Calculated properties

Y3Co2Zn (space group No. 123) by DFT (r2SCAN) (remark: without LO-TO splitting) → highest Γ-point phonon frequency 178 cm^-1
Ga2Sb (space group P63/mmc) by PET-OMAD-S (machine-learned potential) (remark: without LO-TO splitting) → highest Γ-point phonon frequency 128 cm^-1
SrZnC2O6 (space group No. 148), +0.75% biaxial strain in the (10-10) plane by DFT (r2SCAN) (remark: without LO-TO splitting) → highest Γ-point phonon frequency 1419 cm^-1
Pb2CdSnSe4 (space group No. 166) by DFT-LDA (remark: without LO-TO splitting) → highest Γ-point phonon frequency 161 cm^-1
Na2SiGeH6 (space group No. 6) by DFT (r2SCAN) (remark: without LO-TO splitting) → highest Γ-point phonon frequency 1953 cm^-1
YAgSe2 (space group No. 5) by PET-OMAD-S (machine-learned potential) (remark: without LO-TO splitting) → highest Γ-point phonon frequency 192 cm^-1
Ca2Zn5O7 (space group R3m) by PET-MAD-S 1.6 (machine-learned potential) (remark: without LO-TO splitting) → highest Γ-point phonon frequency 628 cm^-1
InAlB2P4 (space group No. 25), at 5 GPa by PET-OMat-S (machine-learned potential) (remark: without LO-TO splitting) → highest Γ-point phonon frequency 668 cm^-1